At the PW91 level, the (010) surface of YNbO4 in P2/c (10.8 Å film) (remark: doubtful: it includes the strain energy of another functional's geometry) shows a surface energy of 1.2 J/m2.